First-principles data

- monoclinic Li₅Ag₃Sn₄O₁₂ in C2/m, monoclinic: HSE06 theoretical lowest direct bandgap 2.89 eV
- monoclinic Sr₂RhTaO₆ in P2₁/c, monoclinic: r2SCAN formation enthalpy -2.76 eV/atom
- cubic Ra₂ScPaO₆ in Fm3̄m, cubic: r2SCAN formation enthalpy -3.60 eV/atom
- orthorhombic BaCu₂Te₂ in Pnma, orthorhombic, Hᵢ center: the study of a defect (r2SCAN, against HSE06's band edges) defect formation energy at mid-gap under the most favorable growth conditions 1.48 eV
- monoclinic BaAl₂Si₂O₈ in P2₁/c, monoclinic, (1 1 0) face: r2SCAN surface energy γ 1.17 J/m2
- orthorhombic BaLaGaTaN₃ in Cmcm, orthorhombic: r2SCAN energy above the convex hull of competing phases 10 meV/atom, density of states at the Fermi level 0.10 per eV per atom
- monoclinic BaLaNi₄In₄ in P2/m, monoclinic: PBEsol shear modulus G 29 GPa, Young's modulus 75 GPa
- orthorhombic TaNbS₃ in Cmc2₁, orthorhombic: r2SCAN theoretical energy band gap 0.00 eV
- orthorhombic Ba₄NiO₅ in Immm, orthorhombic, (0 0 1) face: RPBE Ead of H using RPBE -0.13 eV
- tetragonal CaMgGa₂ in I4̄2d, tetragonal: r2SCAN+rVV10 average volume per atom 26.1 Å3/atom
- cubic Eu₃PtCl₃ in I4₁32, cubic, (1 0 0) face: RPBE (remark: relaxed again to a volume 14% larger than its try's) Ead of C using RPBE 2.81 eV
- orthorhombic BaHfSeS₂ in Pnma, orthorhombic: r2SCAN formation enthalpy -2.06 eV/atom
- hexagonal Cd₃Al₇B₁₂ in P6̄m2, hexagonal: r2SCAN formation enthalpy -0.01 eV/atom
- monoclinic Ba₂HgTeO₆ in C2/m, monoclinic: DD-RSH-CAM with spin-orbit coupling theoretical Eg^dir − Eg (DD-RSH-CAM) 0.66 eV
- TiRh3Ga2 in P-3m1, (11-20) surface, sites: 2: the study of adsorption in the RPA (on RPBE's orbitals and structures) RPA site-preference energy of CO (top minus best other site) -0.32 eV
- trigonal PdAg₄Au₇ in P3m1, trigonal: r2SCAN average volume per atom 17.2 Å3/atom